Calculated properties

The etch step Cl2(g) → Cl (on a further Si) + Cl (on a further Si), with the surface's Ge-Si and Ge-Si parted (the first reaction of Cl2 near the Ge-Ge back bond of (*Ge)2(*SiH)GeH) on Si₀.₅Ge₀.₅(100)-(2×1), with one H on each dimer atom (1.22 nm² cell) was studied in transition-state theory on r2SCAN+rVV10 (remark: this method missed its lab check on barriers; a lower path may exist; another bond may react more easily; one random arrangement of the alloy; the path was followed in a higher electronic state), where its log10 of the rate per vacant site in s⁻¹ for barrier crossing from the gas phase, 1 Torr and 25 °C equals 2.5, its log10 of the rate per vacant site in s⁻¹ for barrier crossing from the gas phase, 1 Torr and 250 °C equals 2.6, its log10 of the rate per vacant site in s⁻¹ for barrier crossing from the gas phase, 1 Torr and 600 °C equals 2.8, its log10(k/s⁻¹) from the adsorbed state at 25 °C equals 7.5, its log10(k/s⁻¹) from the adsorbed state at 250 °C equals 9.5 and its log10(k/s⁻¹) from the adsorbed state at 600 °C equals 10.6.

The reaction Ge2H6(g) → GeH3* + GeH3* (dissociative adsorption) at the two atoms of one dimer (bare Si and bare Si) on H-terminated Si(001)-(2×1) apart from the reaction site, with one C atom in the nearest equivalent top-layer site not bonded to the reaction site (2.36 nm² cell) was studied in transition-state theory on HSE06-D3(BJ)//r2SCAN+rVV10 (remark: r2SCAN+rVV10 missed its lab check on barriers; a lower path may exist), where its log₁₀ of the rate of crossing the barrier from the gas, per free site, in s⁻¹, at p = 1 Torr and T = 400 °C equals 2.0, its log₁₀ of the rate of crossing the barrier from the gas, per free site, in s⁻¹, at p = 1 Torr and T = 600 °C equals 2.0, its log₁₀ of the rate of crossing the barrier from the gas, per free site, in s⁻¹, at p = 1 Torr and T = 800 °C equals 2.1, its log₁₀ of the rate of crossing the barrier from the gas, per free site, in s⁻¹, at p = 1 Torr and T = 1000 °C equals 2.1, its log10(k/s⁻¹) from the adsorbed state at 400 °C equals 8.9 and its log10(k/s⁻¹) from the adsorbed state at 600 °C equals 9.8.

Within transition-state theory on RPBE//r2SCAN+rVV10, the etch step *Ga + *OH + HF(g) → *Ga-F + H2O(g) (HF turning OH into H2O) on GaAs(110), with one OH on each top Ga and one H on each top As (1.35 nm² cell) (remark: not checked against measurements; the products lie above the transition state; the surface is metastable, as it has a lower form) is found to have a log10 of the rate per vacant site in s⁻¹ for barrier crossing from the gas phase, 1 Torr and 600 °C of 1.1, a log10(k/s⁻¹) from the adsorbed state at 25 °C of 3.0, a log10(k/s⁻¹) from the adsorbed state at 250 °C of 6.9 and a log10(k/s⁻¹) from the adsorbed state at 600 °C of 8.9.

Within transition-state theory on HSE06-D3(BJ)//r2SCAN+rVV10 with a ωB97M-V cluster correction, the etch step (*Si)(*SiH)2Si(OH) + HF(g) → (*Si)(*SiH)SiF(OH) + *SiH2 (HF breaking the Si-Si chain bond) on Si(110) with a monolayer of H (one on each outermost Si atom) (1.25 nm² cell) (remark: r2SCAN+rVV10 missed its lab check on barriers) is found to have a base-10 logarithm of the reaction rate in s⁻¹ per unoccupied site, starting from the gaseous reactant at 1 Torr and 25 °C of -24.0, a base-10 logarithm of the reaction rate in s⁻¹ per unoccupied site, starting from the gaseous reactant at 1 Torr and 250 °C of -12.5, a base-10 logarithm of the reaction rate in s⁻¹ per unoccupied site, starting from the gaseous reactant at 1 Torr and 600 °C of -6.3, a log10(k/s⁻¹) for barrier crossing from the adsorbed state at 25 °C of -21.0, a log10(k/s⁻¹) for barrier crossing from the adsorbed state at 250 °C of -6.9 and a log10(k/s⁻¹) for barrier crossing from the adsorbed state at 600 °C of 0.6.